Simulation summary

optB86b-vdW gives intermetallic PdAu2In in Fm-3m a formation enthalpy of -0.21 eV per atom. r2SCAN predicts that Cd2Sn2As2BiSb in C2 (at 2 GPa) has an atomic volume of 30.9 Å^3/atom. r2SCAN predicts that intermetallic Ni3AuSn2 in P6/mmm (on the lattice of Ni3InSn2) has a magnetic moment of 0.00 Bohr magnetons per atom. HSE06 gives Pb3S2Se in Cmcm a calculated VBM–CBM gap of 1.56 eV. r2SCAN gives intermetallic Mg4IrPtIn2 in P-6m2 a density ρ of 7.637 g/cm3, a mean nearest-neighbor separation of 2.707 Å, a lattice parameter a of 4.624 Å, a unit-cell edge length c of 8.386 Å and an avg. NN distance at the In site (3 neighbors) of 2.670 Å. HSE06 predicts that Fr2Tl2IBr3 in Pm has an effective mass of electrons of 0.43 mₑ. MACE-MPA-0 (machine-learned potential) predicts that copper indium telluride (CuInTe2) in R3m (remark: without LO-TO splitting) has a highest Γ-point phonon frequency of 178 cm⁻¹. PBEsol gives intermetallic MgLaCu2 in P63/mmc a DOS within ~0.2 eV of E_F of 0.801 states/eV per atom.